Relaxed structures from a DFT study of Si on C's site at the C core of the basal 90° Shockley partial in SiC (P63mc)

They can include metastable forms and reference structures, such as a clean host or a free molecule. Learned potentials proposed many of the starting structures, and made any amorphous part.

The defect in the dipole's cell (C447Si449, charge +2), relaxed in r2SCAN:
896
Lattice="19.5527 -20.1928 -1.5565 17.7566 20.1928 1.5522 0 0 12.3107" pbc="T T T"
C 8.892 -5.484 -0.051
C 17.569 -17.965 -0.013
Si 19.361 -17.34 -0.009
C 19.449 -15.449 -0.01
Si 15.937 -14.792 -0.011
Si 21.237 -14.822 -0.011
C 15.969 -12.904 -0.011
C 21.281 -12.921 -0.013
Si 14.206 -12.273 -0.011
Si 19.51 -12.287 -0.011
Si 24.85 -12.31 -0.019
C 14.206 -10.401 -0.011
C 19.521 -10.396 -0.011
C 24.865 -10.4 -0.014
Si 12.432 -9.791 -0.013
Si 17.744 -9.766 -0.01
Si 23.084 -9.757 -0.012
Si 28.432 -9.764 -0.015
C 12.417 -7.918 -0.019
C 17.725 -7.874 -0.01
C 23.077 -7.846 -0.009
C 28.441 -7.835 -0.009
Si 8.883 -7.346 -0.028
Si 14.179 -7.287 -0.011
Si 19.494 -7.242 -0.009
Si 24.858 -7.202 -0.008
Si 30.233 -7.211 -0.017
C 14.142 -5.41 -0.009
C 19.443 -5.352 -0.008
C 24.831 -5.288 -0.003
C 30.258 -5.291 -0.02
Si 10.654 -4.883 -0.019
Si 5.397 -4.812 -0.025
Si 15.889 -4.754 -0.008
Si 21.207 -4.709 -0.009
Si 32.077 -4.694 -0.011
Si 26.619 -4.626 0.029
C 10.668 -3.047 -0.016
C 5.47 -2.928 -0.03
C 15.797 -2.863 -0.002
C 21.096 -2.812 -0.011
C 32.156 -2.786 -0.016
Si 14.02 -2.265 -0.004
Si 3.761 -2.236 -0.003
Si 19.277 -2.2 -0.006
Si 24.651 -2.124 0.012
Si 30.371 -2.116 -0.028
C 13.848 -0.376 0.01
C 3.974 -0.34 0.029
C 19.071 -0.313 -0.003
C 35.989 -0.304 -0.006
Si 12.085 0.213 0.024
C 26.567 -2.686 0.086
Si 5.8 0.259 0.058
Si 27.183 0.546 0.353
Si 9.613 0.269 0.89
C 8.067 -2.964 1.378
Si 25.071 0.539 1.418
C 8.975 2.104 1.403
C 20.22 -17.98 1.533
Si 22.027 -17.36 1.537
C 22.113 -15.465 1.529
C 16.801 -15.432 1.527
Si 18.58 -14.806 1.527
Si 23.912 -14.848 1.523
C 13.324 -12.881 1.529
C 18.621 -12.912 1.527
C 23.95 -12.939 1.522
Si 16.856 -12.28 1.527
Si 22.176 -12.294 1.526
C 11.55 -10.407 1.528
C 16.861 -10.398 1.527
C 22.191 -10.395 1.527
C 27.539 -10.411 1.523
Si 9.774 -9.805 1.526
Si 15.087 -9.777 1.528
Si 20.409 -9.762 1.528
Si 25.76 -9.757 1.525
C 9.767 -7.937 1.515
C 15.068 -7.894 1.527
C 20.394 -7.862 1.53
C 25.762 -7.834 1.53
Si 11.538 -7.332 1.524
Si 16.83 -7.259 1.53
Si 22.169 -7.228 1.53
Si 27.548 -7.193 1.534
C 11.522 -5.47 1.524
C 6.256 -5.439 1.52
C 16.781 -5.373 1.532
C 22.123 -5.331 1.531
C 27.556 -5.271 1.545
Si 8.026 -4.869 1.466
Si 13.259 -4.794 1.527
Si 18.535 -4.728 1.532
Si 23.895 -4.68 1.533
Si 29.381 -4.662 1.532
C 2.878 -2.867 1.54
C 13.19 -2.902 1.535
C 18.425 -2.834 1.534
C 23.783 -2.782 1.534
C 29.449 -2.761 1.533
Si 6.311 -2.357 1.515
Si 11.427 -2.321 1.512
Si 16.626 -2.219 1.541
Si 21.946 -2.177 1.532
Si 33.107 -2.177 1.528
C 11.232 -0.43 1.539
C 1.316 -0.317 1.549
C 21.706 -0.293 1.53
C 33.342 -0.282 1.505
Si 19.904 0.33 1.539
Si 35.148 0.338 1.527
Si 29.924 0.402 1.519
C 3.338 2.193 1.549
C 14.387 2.173 1.548
C 19.731 2.221 1.541
Si 5.162 2.803 1.542
Si 10.77 2.764 1.522
Si 16.162 2.822 1.544
Si 21.471 2.87 1.54
Si 31.856 2.899 1.543
C 5.241 4.699 1.536
C 10.689 4.659 1.53
C 16.07 4.711 1.542
C 21.399 4.752 1.545
C 31.918 4.782 1.543
Si 7.05 5.306 1.512
Si 12.474 5.316 1.539
Si 17.841 5.356 1.542
Si 28.426 5.464 1.548
C 7.075 7.226 1.529
C 12.444 7.224 1.54
C 17.799 7.251 1.543
C 23.12 7.287 1.548
C 28.425 7.326 1.544
Si 10.654 7.851 1.538
Si 16.013 7.87 1.543
Si 21.341 7.891 1.545
Si 26.651 7.921 1.549
C 10.657 9.769 1.542
C 16.006 9.764 1.544
C 21.329 9.769 1.544
C 26.644 9.782 1.541
Si 14.228 10.401 1.544
Si 19.556 10.397 1.544
Si 24.868 10.389 1.542
C 14.249 12.308 1.547
C 19.57 12.288 1.545
C 24.867 12.26 1.539
Si 16.037 12.928 1.547
Si 21.343 12.9 1.543
C 16.09 14.824 1.549
C 21.383 14.782 1.544
Si 17.884 15.449 1.549
Si 27.657 -2.104 1.601
C 6.45 -0.494 1.649
C 16.412 -0.333 1.558
Si 3.114 0.304 1.559
Si 14.595 0.281 1.582
C 30.08 2.291 1.556
C 24.916 2.385 1.551
Si 26.663 3 1.598
C 26.665 4.85 1.572
Si 23.147 5.409 1.551
C 17.993 17.346 1.554
Si 16.243 17.993 1.552
C 28.151 -0.242 1.718
Si 8.152 -0.427 2.294
Si 8.885 -7.341 3.049
C 8.885 -5.467 3.029
Si 8.879 -2.546 3
Si 24.687 -2.126 3.044
C 30.794 -0.251 3.017
C 24.416 -0.239 3.002
Si 22.556 0.364 3.05
Si 7.931 2.711 2.994
C 7.951 4.633 3.029
C 17.564 -17.964 3.066
Si 19.357 -17.338 3.069
C 19.446 -15.447 3.067
Si 15.947 -14.779 3.067
Si 21.235 -14.82 3.066
C 15.975 -12.897 3.067
C 21.279 -12.919 3.065
Si 14.209 -12.275 3.069
Si 19.509 -12.286 3.066
Si 24.852 -12.311 3.059
C 14.208 -10.404 3.068
C 19.52 -10.396 3.067
C 24.866 -10.4 3.064
Si 12.435 -9.796 3.066
Si 17.743 -9.767 3.068
Si 23.084 -9.757 3.066
Si 28.432 -9.763 3.065
C 12.422 -7.927 3.062
C 17.723 -7.875 3.069
C 23.078 -7.846 3.068
C 28.441 -7.833 3.074
Si 14.18 -7.287 3.065
Si 19.493 -7.243 3.069
Si 24.859 -7.203 3.068
Si 30.233 -7.211 3.075
C 14.141 -5.409 3.066
C 19.441 -5.353 3.071
C 24.834 -5.291 3.069
C 30.259 -5.291 3.084
Si 10.652 -4.869 3.055
Si 5.401 -4.816 3.073
Si 15.884 -4.749 3.071
Si 21.205 -4.71 3.07
Si 32.083 -4.701 3.074
Si 26.622 -4.628 3.074
C 10.636 -2.977 3.06
C 5.486 -2.934 3.082
C 15.782 -2.855 3.077
C 21.09 -2.816 3.071
C 32.173 -2.802 3.079
C 26.574 -2.69 3.075
Si 13.994 -2.251 3.084
Si 3.762 -2.245 3.087
Si 19.274 -2.2 3.074
Si 30.403 -2.121 3.07
C 13.707 -0.37 3.135
C 3.912 -0.346 3.124
C 19.062 -0.315 3.073
C 35.983 -0.303 3.076
Si 0.483 0.322 3.094
Si 17.262 0.311 3.085
Si 32.552 0.367 3.056
C 6.048 2.135 3.072
C 11.66 2.118 3.09
C 17.077 2.204 3.08
C 22.359 2.249 3.08
C 32.702 2.257 3.077
C 27.525 2.377 3.145
Si 13.461 2.781 3.089
Si 18.831 2.846 3.078
Si 24.071 2.936 3.101
Si 34.48 2.874 3.077
Si 29.276 3.003 3.09
C 13.379 4.678 3.08
C 18.744 4.731 3.08
C 24.032 4.804 3.1
C 29.298 4.852 3.082
Si 9.758 5.278 3.067
Si 15.16 5.335 3.082
Si 20.502 5.377 3.082
Si 31.069 5.44 3.082
Si 25.782 5.451 3.106
C 9.757 7.204 3.076
C 15.123 7.237 3.082
C 20.464 7.265 3.083
C 25.77 7.315 3.091
Si 7.976 7.862 3.07
Si 13.334 7.86 3.082
Si 18.683 7.88 3.082
Si 23.994 7.909 3.086
Si 29.311 7.922 3.083
C 13.331 9.766 3.083
C 18.672 9.766 3.082
C 23.984 9.776 3.081
Si 11.552 10.416 3.081
Si 16.897 10.399 3.083
Si 22.211 10.395 3.082
C 11.567 12.341 3.085
C 16.916 12.298 3.085
C 22.218 12.278 3.082
Si 13.364 12.948 3.084
Si 18.696 12.918 3.085
Si 23.991 12.874 3.077
C 18.748 14.809 3.087
C 13.407 14.85 3.086
Si 20.531 15.429 3.085
Si 15.216 15.465 3.087
C 15.318 17.365 3.089
Si 18.895 17.979 3.094
Si 11.826 0.221 3.169
Si 5.677 0.262 3.155
Si 27.861 0.571 3.428
Si 8.334 0.291 4.482
Si 29.977 0.543 4.487
C 20.217 -17.977 4.608
Si 22.023 -17.353 4.612
C 22.111 -15.461 4.604
C 16.799 -15.433 4.606
Si 18.579 -14.806 4.606
Si 23.911 -14.843 4.599
C 13.322 -12.888 4.607
C 18.621 -12.912 4.606
C 23.95 -12.936 4.598
Si 16.856 -12.28 4.607
Si 22.175 -12.293 4.602
C 11.551 -10.408 4.605
C 16.86 -10.397 4.607
C 22.19 -10.393 4.605
C 27.538 -10.41 4.6
Si 9.774 -9.808 4.601
Si 15.087 -9.775 4.606
Si 20.409 -9.761 4.606
Si 25.759 -9.755 4.603
C 9.768 -7.942 4.588
C 15.066 -7.892 4.606
C 20.396 -7.86 4.607
C 25.761 -7.831 4.608
Si 11.536 -7.333 4.596
Si 16.829 -7.258 4.607
Si 22.172 -7.224 4.607
Si 27.543 -7.184 4.613
C 6.252 -5.465 4.603
C 11.52 -5.469 4.594
C 16.779 -5.372 4.609
C 22.13 -5.326 4.608
C 27.534 -5.247 4.624
Si 8.018 -4.9 4.586
Si 13.262 -4.803 4.608
Si 18.534 -4.728 4.61
Si 23.906 -4.673 4.607
Si 29.337 -4.613 4.609
C 8.053 -3.037 4.551
C 2.877 -2.865 4.625
C 13.197 -2.92 4.617
C 18.422 -2.834 4.612
C 23.817 -2.766 4.599
C 29.333 -2.634 4.605
Si 11.436 -2.371 4.643
Si 6.369 -2.303 4.618
Si 16.623 -2.218 4.616
Si 21.959 -2.176 4.603
Si 33.119 -2.178 4.609
C 1.329 -0.317 4.647
C 16.417 -0.332 4.62
C 21.71 -0.293 4.583
C 33.345 -0.283 4.606
Si 14.607 0.285 4.636
Si 19.903 0.33 4.602
Si 35.146 0.339 4.617
Si 25.119 0.394 4.594
C 8.797 2.13 4.552
C 3.352 2.192 4.638
C 14.404 2.178 4.621
C 19.727 2.221 4.616
C 24.96 2.288 4.63
C 30.133 2.389 4.621
Si 10.695 2.699 4.613
Si 5.186 2.792 4.636
Si 16.169 2.825 4.619
Si 21.466 2.87 4.616
Si 31.888 2.941 4.618
C 10.657 4.624 4.613
C 5.249 4.691 4.619
C 16.075 4.714 4.619
C 21.396 4.753 4.621
C 26.663 4.837 4.647
C 31.936 4.809 4.619
Si 7.058 5.297 4.593
Si 12.457 5.299 4.617
Si 17.843 5.358 4.62
Si 23.141 5.421 4.627
Si 28.425 5.453 4.631
C 7.078 7.221 4.605
C 12.436 7.216 4.618
C 17.8 7.252 4.621
C 23.116 7.294 4.625
C 28.426 7.319 4.624
Si 10.653 7.854 4.615
Si 16.015 7.871 4.62
Si 21.339 7.893 4.622
Si 26.652 7.919 4.627
C 10.657 9.771 4.619
C 16.006 9.765 4.621
C 21.327 9.77 4.62
C 26.644 9.779 4.618
Si 14.229 10.403 4.621
Si 19.555 10.398 4.622
Si 24.868 10.388 4.619
C 14.249 12.311 4.623
C 19.569 12.289 4.623
C 24.868 12.262 4.614
Si 16.037 12.929 4.624
Si 21.343 12.899 4.622
C 16.09 14.825 4.626
C 21.384 14.783 4.624
Si 17.884 15.45 4.627
C 17.992 17.349 4.633
Si 16.241 17.993 4.63
Si 27.386 -2.075 4.667
C 6.567 -0.399 4.683
Si 3.137 0.304 4.677
Si 26.666 2.981 4.671
C 11.024 -0.541 4.836
C 26.896 -0.235 4.781
C 9.494 -0.562 5.578
Si 8.982 -2.393 6.011
C 17.566 -17.964 6.141
Si 19.358 -17.337 6.145
C 19.447 -15.446 6.144
Si 15.937 -14.792 6.144
Si 21.235 -14.818 6.143
C 15.969 -12.904 6.144
C 21.28 -12.918 6.142
Si 14.206 -12.274 6.145
Si 19.51 -12.286 6.144
Si 24.849 -12.305 6.137
C 14.206 -10.402 6.144
C 19.521 -10.395 6.144
C 24.864 -10.396 6.142
Si 12.432 -9.793 6.145
Si 17.744 -9.765 6.145
Si 23.083 -9.755 6.144
Si 28.432 -9.763 6.14
C 12.417 -7.92 6.142
C 17.724 -7.873 6.145
C 23.077 -7.845 6.146
C 28.441 -7.834 6.146
Si 8.886 -7.362 6.13
Si 14.178 -7.286 6.146
Si 19.494 -7.242 6.146
Si 24.858 -7.202 6.147
Si 30.233 -7.21 6.139
C 8.896 -5.513 6.11
C 14.139 -5.408 6.149
C 19.443 -5.351 6.147
C 30.257 -5.291 6.135
Si 10.652 -4.896 6.145
Si 5.401 -4.815 6.141
Si 15.885 -4.75 6.15
Si 21.207 -4.708 6.146
Si 32.077 -4.694 6.144
C 5.483 -2.926 6.14
C 21.096 -2.811 6.143
C 32.155 -2.786 6.139
Si 19.277 -2.199 6.148
Si 30.37 -2.116 6.127
C 19.07 -0.313 6.15
C 24.258 -0.26 6.106
C 30.634 -0.22 6.081
Si 22.5 0.357 6.132
Si 32.492 0.374 6.126
C 11.696 2.121 6.144
Si 7.944 2.756 6.127
C 7.952 4.662 6.138
Si 9.76 5.29 6.149
Si 7.976 7.864 6.148
C 24.832 -5.288 6.152
Si 26.619 -4.625 6.184
C 10.661 -3.062 6.154
C 15.787 -2.858 6.156
C 26.567 -2.686 6.241
Si 14.006 -2.255 6.16
Si 3.777 -2.238 6.167
Si 24.652 -2.124 6.167
C 13.797 -0.368 6.178
C 4.032 -0.344 6.225
C 35.988 -0.304 6.153
Si 12.004 0.228 6.221
Si 0.476 0.325 6.171
Si 17.256 0.312 6.16
C 6.09 2.145 6.188
C 17.076 2.204 6.16
C 22.351 2.249 6.152
C 32.69 2.257 6.155
C 27.514 2.358 6.222
Si 13.475 2.796 6.153
Si 18.831 2.844 6.157
Si 24.067 2.939 6.152
Si 34.475 2.872 6.157
Si 29.268 2.956 6.176
C 13.385 4.688 6.155
C 18.745 4.73 6.159
C 24.03 4.805 6.159
C 29.292 4.823 6.168
Si 15.164 5.34 6.156
Si 20.502 5.376 6.16
Si 25.782 5.449 6.179
Si 31.063 5.429 6.16
C 9.758 7.212 6.153
C 15.125 7.24 6.158
C 20.465 7.264 6.161
C 25.77 7.314 6.168
Si 13.336 7.86 6.156
Si 18.683 7.88 6.16
Si 23.994 7.907 6.164
Si 29.311 7.923 6.161
C 13.333 9.764 6.158
C 18.672 9.766 6.16
C 23.984 9.774 6.158
Si 11.555 10.412 6.159
Si 16.897 10.399 6.161
Si 22.209 10.391 6.16
C 11.572 12.33 6.163
C 16.916 12.298 6.162
C 22.215 12.271 6.16
Si 13.366 12.946 6.164
Si 18.696 12.918 6.162
Si 23.987 12.86 6.157
C 13.413 14.847 6.167
C 18.747 14.809 6.165
Si 20.53 15.429 6.167
Si 15.219 15.464 6.166
C 15.324 17.364 6.169
Si 18.896 17.98 6.177
Si 5.901 0.249 6.284
Si 27.183 0.546 6.508
Si 9.43 0.212 7.39
C 8.068 -3.031 7.537
Si 8.028 -4.882 7.626
Si 25.07 0.539 7.573
C 8.972 2.103 7.584
C 20.216 -17.978 7.685
Si 22.023 -17.354 7.687
C 22.11 -15.461 7.683
C 16.801 -15.431 7.683
Si 18.58 -14.805 7.682
Si 23.91 -14.844 7.676
C 13.325 -12.882 7.684
C 18.621 -12.911 7.682
C 23.949 -12.936 7.677
Si 16.856 -12.28 7.682
Si 22.175 -12.292 7.681
C 11.55 -10.41 7.684
C 16.861 -10.398 7.683
C 22.19 -10.393 7.683
C 27.539 -10.409 7.679
Si 9.775 -9.808 7.683
Si 15.087 -9.777 7.683
Si 20.409 -9.762 7.684
Si 25.759 -9.755 7.681
C 9.768 -7.943 7.675
C 15.068 -7.895 7.682
C 20.394 -7.862 7.685
C 25.762 -7.833 7.685
Si 11.535 -7.329 7.686
Si 16.83 -7.258 7.684
Si 22.169 -7.227 7.685
Si 27.548 -7.193 7.69
C 6.255 -5.455 7.676
C 11.516 -5.466 7.69
C 16.781 -5.373 7.686
C 22.123 -5.331 7.686
C 27.556 -5.271 7.701
Si 13.252 -4.791 7.687
Si 18.536 -4.728 7.686
Si 23.895 -4.68 7.688
Si 29.381 -4.662 7.688
C 2.879 -2.87 7.697
C 13.181 -2.899 7.697
C 18.427 -2.834 7.688
C 23.784 -2.782 7.689
C 29.449 -2.761 7.688
Si 6.366 -2.36 7.684
Si 11.412 -2.314 7.687
Si 16.628 -2.218 7.694
Si 21.947 -2.177 7.687
Si 33.106 -2.177 7.683
C 11.18 -0.422 7.749
C 1.327 -0.316 7.705
C 16.414 -0.332 7.707
C 21.707 -0.293 7.683
C 33.338 -0.282 7.66
Si 3.133 0.306 7.722
Si 14.598 0.286 7.727
Si 19.905 0.33 7.692
Si 35.143 0.339 7.681
Si 29.924 0.402 7.673
C 3.34 2.197 7.706
C 14.393 2.178 7.702
C 19.732 2.222 7.695
C 30.08 2.291 7.712
C 24.916 2.385 7.707
Si 5.167 2.803 7.702
Si 10.761 2.764 7.674
Si 16.164 2.824 7.698
Si 21.472 2.87 7.695
Si 31.855 2.899 7.698
C 5.241 4.702 7.692
C 10.69 4.663 7.688
C 16.072 4.713 7.697
C 21.399 4.752 7.7
C 26.665 4.85 7.727
C 31.918 4.782 7.698
Si 7.047 5.322 7.671
Si 12.474 5.318 7.695
Si 17.842 5.358 7.697
Si 23.147 5.409 7.706
Si 28.426 5.463 7.703
C 7.073 7.236 7.685
C 12.444 7.227 7.696
C 17.8 7.252 7.699
C 23.12 7.286 7.703
C 28.426 7.325 7.699
Si 10.655 7.855 7.694
Si 16.014 7.871 7.698
Si 21.342 7.89 7.7
Si 26.651 7.92 7.704
C 10.657 9.771 7.698
C 16.006 9.765 7.699
C 21.328 9.767 7.699
C 26.645 9.78 7.696
Si 14.228 10.401 7.699
Si 19.556 10.397 7.699
Si 24.867 10.384 7.698
C 14.249 12.308 7.702
C 19.569 12.288 7.701
C 24.866 12.251 7.694
Si 16.037 12.928 7.702
Si 21.343 12.898 7.7
C 16.09 14.823 7.705
C 21.384 14.781 7.7
Si 17.884 15.448 7.706
C 17.992 17.346 7.712
Si 16.243 17.993 7.708
Si 27.657 -2.104 7.756
Si 26.663 3 7.753
C 6.736 -0.522 7.902
C 28.151 -0.242 7.873
C 8.261 -0.523 8.613
Si 8.81 -2.353 9.071
Si 7.932 2.733 9.13
C 17.564 -17.964 9.221
Si 19.356 -17.338 9.223
C 19.446 -15.447 9.222
Si 15.947 -14.78 9.223
Si 21.234 -14.819 9.221
C 15.975 -12.897 9.223
C 21.279 -12.919 9.22
Si 14.209 -12.275 9.224
Si 19.509 -12.286 9.222
Si 24.851 -12.31 9.214
C 14.208 -10.404 9.223
C 19.521 -10.396 9.223
C 24.866 -10.399 9.22
Si 12.434 -9.795 9.222
Si 17.744 -9.767 9.223
Si 23.084 -9.757 9.221
Si 28.432 -9.763 9.221
C 12.422 -7.926 9.219
C 17.724 -7.875 9.223
C 23.078 -7.846 9.223
C 28.441 -7.833 9.229
Si 8.883 -7.339 9.207
Si 14.18 -7.288 9.219
Si 19.493 -7.243 9.224
Si 24.859 -7.203 9.224
Si 30.233 -7.211 9.231
C 8.88 -5.476 9.187
C 14.144 -5.411 9.219
C 19.442 -5.353 9.225
C 24.834 -5.291 9.224
C 30.259 -5.292 9.239
Si 5.404 -4.817 9.223
Si 10.623 -4.834 9.208
Si 15.886 -4.75 9.225
Si 21.206 -4.71 9.225
Si 32.083 -4.701 9.23
Si 26.622 -4.628 9.23
C 5.489 -2.937 9.23
C 10.579 -2.938 9.212
C 15.79 -2.856 9.23
C 21.092 -2.816 9.225
C 32.172 -2.802 9.234
C 26.574 -2.69 9.23
Si 14.006 -2.251 9.235
Si 3.773 -2.248 9.234
Si 19.277 -2.201 9.227
Si 24.686 -2.126 9.199
Si 30.402 -2.122 9.226
C 19.067 -0.315 9.225
C 30.792 -0.251 9.173
C 35.979 -0.302 9.227
C 24.415 -0.239 9.158
Si 0.477 0.324 9.241
Si 17.269 0.312 9.234
Si 22.555 0.363 9.205
Si 32.551 0.368 9.211
C 6.058 2.134 9.221
C 11.676 2.119 9.238
C 17.08 2.204 9.235
C 22.359 2.249 9.236
C 32.701 2.257 9.233
Si 13.466 2.787 9.241
Si 18.832 2.846 9.233
Si 34.479 2.875 9.232
Si 29.276 3.003 9.246
C 7.949 4.649 9.183
C 13.382 4.682 9.235
C 18.745 4.732 9.236
C 29.298 4.852 9.238
Si 9.757 5.283 9.22
Si 15.162 5.337 9.237
Si 20.502 5.377 9.238
Si 31.069 5.439 9.237
C 9.757 7.208 9.231
C 15.123 7.239 9.237
C 20.465 7.265 9.239
C 25.771 7.315 9.247
Si 7.976 7.865 9.227
Si 13.334 7.86 9.237
Si 18.684 7.88 9.237
Si 23.994 7.907 9.242
Si 29.311 7.921 9.239
C 13.331 9.766 9.239
C 18.672 9.766 9.238
C 23.983 9.773 9.238
Si 11.552 10.417 9.237
Si 16.897 10.399 9.238
Si 22.21 10.392 9.238
C 11.566 12.341 9.241
C 16.916 12.297 9.24
C 22.216 12.272 9.237
Si 13.364 12.948 9.24
Si 18.696 12.917 9.24
Si 23.988 12.867 9.233
C 18.748 14.808 9.243
C 13.406 14.85 9.241
Si 20.531 15.427 9.242
Si 15.215 15.465 9.243
C 15.315 17.365 9.244
Si 18.898 17.979 9.25
C 13.743 -0.367 9.281
C 3.958 -0.348 9.261
Si 5.753 0.243 9.293
Si 11.884 0.22 9.317
C 27.525 2.377 9.3
Si 24.071 2.936 9.257
C 24.032 4.804 9.255
Si 25.782 5.451 9.262
Si 27.861 0.571 9.584
Si 8.333 0.229 10.402
Si 29.977 0.543 10.644
C 9.767 -7.937 10.747
Si 11.534 -7.322 10.748
C 11.515 -5.456 10.74
Si 8.02 -4.859 10.719
C 8.058 -2.992 10.666
C 21.71 -0.293 10.738
C 8.784 2.09 10.657
Si 10.689 2.687 10.745
Si 7.055 5.299 10.744
C 20.217 -17.979 10.761
Si 22.023 -17.356 10.762
C 22.112 -15.463 10.758
C 16.8 -15.434 10.762
Si 18.58 -14.807 10.762
Si 23.911 -14.846 10.752
C 13.321 -12.887 10.763
C 18.621 -12.913 10.761
C 23.95 -12.937 10.753
Si 16.856 -12.28 10.762
Si 22.175 -12.294 10.758
C 11.549 -10.407 10.76
C 16.861 -10.398 10.762
C 22.191 -10.394 10.76
C 27.538 -10.413 10.756
Si 9.774 -9.804 10.758
Si 15.087 -9.776 10.761
Si 20.41 -9.761 10.761
Si 25.76 -9.756 10.759
C 15.068 -7.893 10.76
C 20.396 -7.86 10.762
C 25.761 -7.832 10.763
Si 16.83 -7.259 10.762
Si 22.172 -7.225 10.763
Si 27.543 -7.184 10.768
C 6.258 -5.456 10.755
C 16.782 -5.374 10.763
C 22.13 -5.326 10.764
C 27.534 -5.247 10.78
Si 13.264 -4.806 10.757
Si 18.536 -4.729 10.764
Si 23.906 -4.673 10.762
Si 29.337 -4.613 10.765
C 2.873 -2.867 10.769
C 13.21 -2.929 10.762
C 18.427 -2.835 10.766
C 23.817 -2.766 10.755
C 29.333 -2.634 10.761
Si 11.454 -2.377 10.763
Si 6.369 -2.295 10.763
Si 16.632 -2.22 10.768
Si 21.959 -2.176 10.759
Si 33.118 -2.178 10.764
Si 27.386 -2.075 10.823
C 6.591 -0.399 10.841
C 1.322 -0.316 10.783
C 16.437 -0.333 10.772
C 33.344 -0.283 10.761
Si 3.127 0.304 10.798
Si 14.639 0.286 10.778
Si 19.903 0.33 10.758
Si 35.145 0.339 10.77
Si 25.118 0.394 10.75
C 3.346 2.193 10.781
C 14.409 2.178 10.774
C 19.727 2.221 10.771
C 24.959 2.288 10.786
C 30.133 2.389 10.777
Si 5.18 2.794 10.774
Si 16.173 2.827 10.774
Si 21.466 2.87 10.772
Si 31.889 2.94 10.774
Si 26.666 2.981 10.827
C 10.655 4.617 10.765
C 5.246 4.693 10.768
C 16.077 4.714 10.774
C 21.396 4.753 10.777
C 26.663 4.837 10.803
C 31.936 4.809 10.775
Si 12.455 5.296 10.77
Si 17.844 5.359 10.775
Si 23.141 5.421 10.783
Si 28.425 5.452 10.787
C 7.077 7.223 10.761
C 12.436 7.213 10.773
C 17.801 7.252 10.776
C 23.116 7.293 10.781
C 28.426 7.318 10.78
Si 10.652 7.853 10.771
Si 16.015 7.871 10.775
Si 21.339 7.893 10.778
Si 26.652 7.919 10.783
C 10.657 9.77 10.775
C 16.006 9.765 10.777
C 21.327 9.77 10.777
C 26.644 9.778 10.775
Si 14.229 10.403 10.776
Si 19.555 10.397 10.777
Si 24.868 10.387 10.775
C 14.248 12.31 10.778
C 19.569 12.288 10.778
C 24.868 12.258 10.771
Si 16.037 12.929 10.779
Si 21.343 12.898 10.777
C 16.089 14.824 10.781
C 21.385 14.78 10.778
Si 17.883 15.449 10.781
C 17.989 17.348 10.785
Si 16.239 17.993 10.783
C 11.123 -0.541 10.921
C 26.896 -0.235 10.936
C 9.607 -0.537 11.494
Si 9.006 -2.349 12.111
C 30.635 -0.22 12.237
Si 7.924 2.726 12.235
C 24.257 -0.26 12.261
Si 0.476 0.324 12.318
Si 17.258 0.311 12.319
Si 22.499 0.357 12.288
Si 32.494 0.374 12.282
C 6.066 2.143 12.329
C 11.691 2.105 12.291
C 17.076 2.203 12.316
C 22.351 2.248 12.308
C 32.691 2.257 12.311
Si 13.478 2.793 12.305
Si 18.831 2.843 12.314
Si 24.067 2.939 12.308
Si 34.476 2.871 12.313
Si 29.268 2.956 12.331
C 7.95 4.642 12.283
C 13.383 4.683 12.31
C 18.744 4.73 12.315
C 24.03 4.805 12.315
C 29.292 4.823 12.324
Si 9.757 5.28 12.299
Si 15.164 5.338 12.311
Si 20.502 5.376 12.316
Si 25.782 5.449 12.335
Si 31.062 5.43 12.316
C 9.757 7.205 12.308
C 15.124 7.238 12.313
C 20.464 7.264 12.317
C 25.77 7.314 12.324
Si 7.976 7.861 12.304
Si 13.335 7.858 12.311
Si 18.683 7.88 12.316
Si 23.994 7.908 12.32
Si 29.31 7.923 12.316
C 13.333 9.763 12.314
C 18.671 9.766 12.316
C 23.984 9.775 12.315
Si 11.554 10.411 12.314
Si 16.897 10.399 12.316
Si 22.21 10.393 12.315
C 11.572 12.329 12.318
C 16.915 12.297 12.318
C 22.217 12.274 12.315
Si 13.366 12.945 12.319
Si 18.695 12.918 12.317
Si 23.99 12.869 12.31
C 13.412 14.847 12.322
C 18.746 14.809 12.319
Si 20.529 15.428 12.317
Si 15.219 15.464 12.321
C 15.324 17.363 12.324
Si 18.894 17.979 12.324
C 27.514 2.358 12.378
